Simulation summary

polar o-ZrO2 with 6.25% of the cations replaced by Ca and 3.12% of the O sites left vacant as compensation, (111) film, 0% biaxial strain, one Zr30Ca2O62 SQS | r2SCAN+rVV10 (remark: the polar phase is strongly distorted) | volume per cation site 34.21 Å³ | mean polar displacement of the anions from their fluorite sites 0.177 Å | mean in-plane stress (positive if tensile) 0.9 GPa
2H-MoS2 (P63/mmc) with W on 4.17% of the Mo sites (7.7×10²⁰ cm⁻³), bulk layered crystal, periodic array of neutral dopants, at the undoped r2SCAN+rVV10 lattice, no spin-orbit coupling | LAK on r2SCAN+rVV10 geometries (remark: not checked against measurements) | band velocity relative to the undoped band's (corrected for the array's band folding, conduction band, at the level that one electron per dopant would reach) 1.01 | spectral weight kept by the unfolded band (conduction band, at the level that one electron per dopant would reach) 98 % | share of the band on W (conduction band, at the level that one electron per dopant would reach) 1.7 % | share of the band on the replaced atom before doping (conduction band, at the level that one electron per dopant would reach) 2.9 %
orthorhombic Pca2_1 ZrO2:Sc (6.25% of cation sites) with compensating vacancies on 1.56% and additional uncompensated vacancies on 3.12% of the O sites, zero stress, one Zr30Sc2O61 SQS supercell, coherent switching, oxygen moving across the cation planes, Pbcm pathway | DFT (PBEsol) (remark: not checked against measurements) | switching barrier 127.6 meV per formula unit | energy of the reversed state relative to the start, with the dopants left in place 12.5 meV per formula unit | spontaneous polarization (half the charge switched along c) 65.8 μC/cm²
GaN(10-10) passivated with a single OH on every outermost Ga and a single H on every outermost N, etch step *Ga + *OH + HF(g) + NH3(g) → *Ga-F + H2O(g) + NH3(g) (HF turning OH into H2O, with NH3 as the proton's relay), in-plane cell area of 0.99 nm² | r2SCAN+rVV10 (remark: the saddle covers only a later part of the step; charges from the smooth valence density) | Bader charge of the reacting O atom at the transition state -1.31 e | Bader charge of the reacting F atom at the transition state -0.81 e | Bader charge of the reacting N atom at the transition state -1.35 e
Mo(110) bearing 3.6 terrace Cl per nm², etch step *MoO2Cl + *Cl → MoO2Cl2(g) (the Mo is an adatom, and takes Cl from the terrace), cell area 1.12 nm² | rev-vdW-DF2//r2SCAN+rVV10 (remark: not checked against measurements) | reverse barrier (from the adsorbed products) 0.05 eV
amorphous In-Ga oxide (In:Ga = 1:5), Ga atom (bonded to 5 O; 2.34 Å from the defect) at interstitial H (charge -1; as H on metal; nearest metals Ga at 1.5 Å, In at 2.3 Å, Ga at 2.3 Å, Ga at 3.5 Å and Ga at 3.5 Å) | DFT (r2SCAN) (remark: not checked against measurements; a learned potential made the glass; usually not the lowest form at this charge; includes a lasting rearrangement of the glass; without the cell's charged background, about 0.2 eV higher per unit of positive charge; with the core hole its sign may differ) | initial-state Ga 1s binding-energy shift (relative to its element's mean in the defect-free film) -0.13 eV | initial-state Ga 1s binding-energy shift (relative to the same atom without the defect) -0.19 eV
the reaction Ru(C6H6)(chd)* → Ru(cyclo[CH2CHCHCHCHCH])(C6H6)* + H* on Ru(10-15) precovered with 5.9 NH per nm², 1.69 nm² cell, chd: 1,3-cyclohexadiene | harmonic transition-state theory on rev-vdW-DF2 (remark: this method missed its lab check on clean surfaces' barriers; the layer rearranges into a higher form than its reference, and a lower one may exist; the barrier may be far too high, as the path may not begin at the reactant's lowest pose; the search may have missed a lower arrangement of the layer; DFT didn't follow the whole path; may be too fast, as any rise to the separated fragments isn't counted) | log10 of the forward rate constant in s⁻¹ (200 °C) 3.2 | log10 of the forward rate constant in s⁻¹ (300 °C) 4.8 | log10 of the forward rate constant in s⁻¹ (400 °C) 5.9
carbon (C) (Fd-3m), gold substitutional, charge +2, spin 1/2, about C3v symmetry, nucleus: Au with 7 C at 1.89 to 2.54 Å, part of the defect, 1.89 Å from the atom with the most spin | PBEsol on HSE06 geometries (remark: transition-metal guests' couplings missed their lab check; the orbital term is left out, and may be large) | isotropic ¹⁹⁷Au hyperfine coupling a -3.20 MHz | axial ¹⁹⁷Au hyperfine coupling b (A∥ = a + 2b) 36.3 MHz
the gas-phase oxidative addition WCp2 + Cl2 → WCp2Cl2 | PW6B95-D3(BJ)//ωB97X-D3(BJ) (remark: the same calculation in ωB97M-V missed its lab check on activation energies; spin-contaminated; strong spin-orbit coupling is left out) | activation enthalpy at 298 K (from separated reactants, singlet path) 5.1 kJ/mol
4H-carborundum, germanium substitutional on silicon paired with a sulfur substitutional on carbon, at h-C and h-Si lattice sites, total magnetization 1 μB for q = +1 and 0 μB for q = 0 | DFT (r2SCAN) (remark: the pair isn't bound at some charges; this method missed its lab check) | transition level above valence band (+1/0) 2.36 eV | transition level below conduction band (+1/0) 0.25 eV
isolated Nb adatom on Pd(100) | DFT (PBEsol) (remark: the same calculation in r2SCAN+rVV10 missed its lab check on metal adatoms; one such structure, met by chance) | adsorption energy from the free atom, once it has entered or rearranged the surface -9.320 eV
interstitial hydrogen near the interfaces of SiO2 on the polar basal faces of 4H-SiC, 3.1 Å into the amorphous SiO2 from interface 2, the C face, (000-1), of 4H-SiC against SiO2, bonded to 1 O at charge +1, bonded to 1 O at charge -1, Fermi level at the VBM of 4H-SiC, against H2 molecules | HISS (remark: one site in one model; its rebonding leaves an atom further out short of a bond; not checked against measurements) | formation energy (charge +1) -1.70 eV